{"compound": "the gas-phase dissociative ionization e⁻ + Zr(OMe)4(NH3) → Zr(OMe)4⁺ + NH3 + 2 e⁻", "method": "r2SCAN-D4//ωB97X-D3(BJ)", "remark": "not checked against measurements", "0 K thermochemical threshold energy [eV]": 9.19}
{"compound": "gas-phase dissociative electron attachment e⁻ + PCl2(OiPr) → PCl2⁻ + OiPr", "method": "r2SCAN-D4//ωB97X-D3(BJ)", "remark": "not checked against measurements", "0 K thermochemical threshold energy [eV]": 2.14}
{"compound": "hafnium-doped zinc blende Al0.75Sc0.25N, 6.25% of cation sites, with vacancy compensation on 2.08% of cation sites", "system": "zero external stress, random alloy modelled by one Al32Sc12Hf3N48 SQS", "method": "DFT-LDA", "remark": "not checked against measurements", "cell length a [Å]": 4.499}
{"compound": "hydrolytic Si–Ge cleavage facilitated by aqueous F⁻ in a SiH2(GeH3)-GeH3 cluster representing SiGe", "system": "1 M etchant, +3 explicit H2O, direct reaction, no adduct formed", "method": "PBE0-D3(BJ)/SMD//B3LYP-D4", "remark": "this method missed its lab check; no saddle was found, so a constrained structure stands in for it", "free energy of activation for the first step (Si–O bond formation with Si–Ge bond scission and H transfer) measured from the separated reactants at 25 °C [kJ/mol]": 95.9}
{"compound": "(2×1) Si(100) with Cl on every dimer atom, one each", "system": "etch step (*Si)2SiCl2 + Cl(g) → (*Si)SiCl3 + *Si• (Cl• breaking the Si-Si back bond; once the site has reacted with 1 Cl2), 1.18 nm^2 surface supercell", "method": "r2SCAN+rVV10", "remark": "includes the strain of a crowded layer; the saddle may be that of another motion", "ZPE correction to the activation energy from the adsorbed state [eV]": 0.01}
{"compound": "ZnO", "system": "N substituting for O (N_{O}), charge -1, atom: O with 4 Zn at 1.95 to 2.02 Å, 3.2 Å from the defect", "method": "r²SCAN", "ground-state q_Bader(O) [e]": -1.28, "Bader charge difference Δq of O (defective minus pristine crystal) [e]": -0.01}
{"compound": "sapphire (Al2O3)", "system": "Ca substituting for Al (Ca_{Al}), total magnetic moment 3 μB for q = +2 and 2 μB for q = +1", "method": "HISS", "remark": "the spin is unsure; such barriers missed their lab check, and real ones can be far lower", "classical hole capture barrier at charge +1 from the configuration coordinate diagram [eV]": 0.13}
{"compound": "amorphous phase of InGaZnO4 (270 K/ps quench)", "system": "In atom (neighbours O at 2.07, 2.08, 2.09, 2.16 and 2.57 Å; nearest metal Zn at 3.03 Å; 3.21 Å from the defect) at interstitial H (charge +1; as a hydroxyl; nearest metals Ga at 2.3 Å, Ga at 2.5 Å, In at 3.2 Å, Ga at 3.4 Å and In at 3.5 Å)", "method": "HSE06 ΔSCF on r2SCAN geometries", "remark": "not checked against measurements; a learned potential made the glass; includes a lasting rearrangement of the glass; without the cell's charged background, about 0.2 eV higher per unit of positive charge", "In 3d core-level shift (CLS) from the mean In binding energy in the pristine film [eV]": 0.81}
{"compound": "CO2 on an initially clean (010) face of NiSi, orthorhombic Pnma cell, shortest axis b", "system": "adsorbed as the whole molecule, 0.89 per square nanometre", "method": "vdW-DF2", "remark": "not checked against measurements; the thin slab distorts; the surface is metastable, as it has a lower form", "adsorption energy, defined as E(adsorbate/surface) − E(surface) − E(free adsorbate) [eV]": -0.72}
{"compound": "Si(001)-(2×1) with H on the surrounding sites and one subsurface Sn atom right under the reaction site", "system": "reaction SiH2Cl2(g) → SiH2Cl* + Cl* (dissociative adsorption) at the two atoms of one dimer (bare Si and bare Si), periodic surface cell, 2.36 nm²", "method": "transition-state theory on r2SCAN+rVV10", "remark": "this method missed its lab check on barriers", "log10 k (s⁻¹) for barrier crossing from the adsorbed state, 800 °C": 11.5, "log10 k (s⁻¹) for barrier crossing from the adsorbed state, 1000 °C": 11.5}
{"compound": "hexagonal La2O3", "system": "Al substituting for La (Al_{La}), charge +1, spin 1/2, about Cs symmetry, nucleus: O with 4 La at 2.38 to 2.44 Å, 2.96 Å from the atom with the most spin, mean of 2 alike", "method": "PBEsol on HSE06 geometries", "¹⁷O isotropic hyperfine coupling constant [MHz]": -1.71, "uniaxial hyperfine constant b of the oxygen-17 nucleus (A∥ = a + 2b) [MHz]": -6.06, "e²qQ/h for ¹⁷O [MHz]": -0.85, "N↑ − N↓ in the atom's Voronoi cell [electrons]": 0.038}
{"compound": "4H-SiC", "space_group": "P6_3mc, #186", "system": "Au substituting for Si (Au_{Si}), polytype 4H, site Si(h), charge state 0, 3 unpaired e⁻, defect conc. 1E20/cm³, temp. 300 K, relaxation-time approx.", "method": "HSE06 (partly with r2SCAN force constants) + T-matrix and Boltzmann transport", "remark": "the same calculation in r2SCAN missed its lab check; leaves out scattering by the defect's spin or reorientation; from a small supercell, whose images affect the defect strongly", "upper cutoff frequency for 50% of the cumulative phonon thermal conductivity [THz]": 6.1, "phonon MFP Λ at κ_cum/κ_L = 50% [nm]": 110}
{"compound": "clean Mo(110) surface", "system": "S atom (bonded to 4 Mo of the surface) of reacted H2S (split into S (on Mo) and 2 × H (on Mo)), 0.89 nm⁻² coverage", "method": "r2SCAN on r2SCAN+rVV10 geometries", "remark": "other products may be lower", "Bader atomic charge q(S) in the electronic ground state [e]": -0.88, "Bader charge on S in the core-hole state, including the charge of the hole [e]": -0.66, "ΔN_Bader of the adsorbate (core-hole state minus ground state, overestimates charge transfer)": 0.79}
{"compound": "amorphous SiO2 with 1.4 × 10¹⁴ free OH groups/cm²", "system": "etch step (*O)3Si(OH) + HF(g) → (*O)2SiF(OH) + *OH (HF breaking the Si-O back bond, with a neighbouring group of the surface as the proton's relay), Si site with initial Si-O bond lengths of 1.62, 1.63, 1.65 and 1.66 Å, cleavage of the 1.63 Å bond, 1.45 nm² surface cell", "method": "r2SCAN+rVV10", "remark": "not checked against measurements; one patch of a glass that a learned potential made; one site of one small amorphous model; the surface is metastable, as it has a lower form", "initial-state adsorption energy E_ad (negative for binding) [eV]": -0.46}
{"compound": "an adlayer of atomic Cl on Al/Ru-terminated RuAl(110)", "system": "1.01 nm² cell", "method": "rev-vdW-DF2", "remark": "not checked against measurements", "mean reaction energy per adsorbate for forming the adlayer from Cl2(g), at 10.9 nm⁻² [eV]": -1.79, "mean reaction energy per adsorbate for forming the adlayer from Cl2(g), at 11.8 nm⁻² [eV]": -1.66}
{"compound": "Ru2Al3", "space_group": "I4/mmm, #139", "system": "random distribution of aluminum vacancies, mean over directions with stationary atoms, defect-to-lattice-site ratio 6.0:100, or 10% of the aluminum positions", "method": "PBEsol + Kubo-Greenwood", "remark": "not checked against measurements", "residual resistivity ρ_0 [μΩ-cm]": 92.6, "residual resistivity per unit defect concentration [μΩ cm per % of sites]": 15}
{"compound": "interstitial H near the Si3N4/Si(001) interface", "system": "1.0 Å into the Si from interface 1, bonded to 1 N at charge +1, bonded to 1 Si at charge -1", "method": "TASK", "remark": "one site in one model; the same calculation in HSE06 missed its lab check", "defect effective U parameter centered on charge state 0 [eV]": -0.51}
{"compound": "CH2CHC_ad → CHCHC_ad + H_ad on TiSi2(021) (C49 phase, Si termination, axes b > c > a)", "method": "rev-vdW-DF2", "remark": "not checked against measurements", "reaction energy with each species adsorbed separately [eV]": -0.24}
{"compound": "gas-phase reaction WF6 + C6H5OH → W(OC6H5)F5 + HF", "system": "second reactant: a molecular model of a phenolic hydroxyl; surface modeled: an oxidised carbon mask, or a resist", "method": "transition-state theory with Eckart tunneling on PBE0-D3(BJ)//ωB97X-D3(BJ)", "remark": "not checked against measurements", "log₁₀ of the second-order rate constant (cm³ molecule⁻¹ s⁻¹) in the infinite-pressure limit at 100 °C": -25.0, "log₁₀ of the second-order rate constant (cm³ molecule⁻¹ s⁻¹) in the infinite-pressure limit at 200 °C": -22.9, "log₁₀ of the second-order rate constant (cm³ molecule⁻¹ s⁻¹) in the infinite-pressure limit at 300 °C": -21.5, "log₁₀ of the second-order rate constant (cm³ molecule⁻¹ s⁻¹) in the infinite-pressure limit at 400 °C": -20.6}
{"compound": "the gas-phase reaction Hf(NH2)(OMe)3 → Hf(OMe)3 + NH2", "method": "a collision-limit estimate on ωB97M(2)//PBE0-D3(BJ)", "remark": "not checked against measurements", "log10 of an upper bound on the high-pressure rate constant in s⁻¹ at 200 °C": -28.1, "log10 of an upper bound on the high-pressure rate constant in s⁻¹ at 300 °C": -19.9, "log10 of an upper bound on the high-pressure rate constant in s⁻¹ at 400 °C": -14.1}
{"compound": "barium-doped Hf0.5Zr0.5O2, antipolar orthorhombic phase (Pbca), 9.38% of cation sites doped, 4.69% of oxygen sites vacant as compensation", "system": "zero external stress, random alloy modelled by one Zr15Hf14Ba3O61 SQS", "method": "GGA-PBEsol", "remark": "not checked against measurements", "smallest pseudocubic lattice constant [Å]": 5.072, "intermediate axis length of the pseudocubic unit cell [Å]": 5.141, "long-axis lattice parameter of the pseudocubic cell [Å]": 5.271}
{"compound": "Si–N bond cleavage by H2O in the hydrogen-rich nitride or polysilazane cluster model SiH2(NH2)-NHSiH3 in aqueous solution", "system": "associative mechanism, in pure water, 3 extra water molecules treated explicitly", "method": "PBE0-D3(BJ)/SMD//B3LYP-D4", "remark": "this method missed its lab check; ωB97M-V's Si-N barriers are far below those from measured etch rates", "overall free-energy barrier ΔG‡ (25 °C, largest climb from the reactants or any earlier minimum) [kJ/mol]": 74.3, "lg(k/s⁻¹) per bond from Eyring theory in pure H2O at 25 °C": -0.2}
{"compound": "OH adsorbed on β-Si3N4(0001) with 6.0 OH and 6.0 NH per nm²", "system": "adsorbed as the whole molecule, 0.67 per square nanometre", "method": "RPBE-D3//r2SCAN+rVV10", "remark": "not checked against measurements; a self-trapped state could be lower; the gap nearly closes, so it's sensitive to the cell and method; the surface is metastable, as it has a lower form; at best metastable, as a reacted form is lower in r2SCAN+rVV10", "adsorption energy, defined as E(adsorbate/surface) − E(surface) − E(free adsorbate) [eV]": -1.13}
{"compound": "HfAl", "space_group": "Cmcm, #63", "system": "substitutional Hf on the Al sublattice paired with a single Al vacancy", "method": "PBEsol + transition-state theory with r2SCAN vibrations", "remark": "the same calculation in r2SCAN missed its lab check on diffusion in compounds; a lower path may exist", "lg D of the migrating defect in the [010] direction (b axis), D in cm² s⁻¹, 300 °C": -20.1}